DFT results

Calculations on the initial uptake of tricarbonyl(2,3-dimethylbutadiene)ruthenium with no inhibitor on Si(110), with one H on each top Si atom versus methylated amorphous SiO2 (a model of SiOCH), with 2.8 Si-CH3 and 1.4 OH per nm² (at 10 Pa precursor) with transition-state theory on ωB97M-V//r²SCAN+rVV10 (no better than guessing on published processes) (remark: r2SCAN+rVV10 missed its lab check on sticking probabilities; first steps on ideal surfaces, not a film's selectivity; one patch of a glass that a learned potential made; the limits are for a further step that takes 1 s or no time; the slab may have a lower form; this approach missed its lab check on selectivity; uptake on SiOCH may be too low) yield a lower bound of log₁₀(r_A/r_B) with A = H-terminated Si(110) and B = SiOCH at 250 °C of -2.7, a lower bound of log₁₀(r_A/r_B) with A = H-terminated Si(110) and B = SiOCH at 350 °C of -1.9, an upper estimate of the decadic logarithm of the uptake-rate ratio of H-terminated Si(110) to SiOCH at 250 °C of -1.1 and an upper estimate of the decadic logarithm of the uptake-rate ratio of H-terminated Si(110) to SiOCH at 350 °C of 0.8.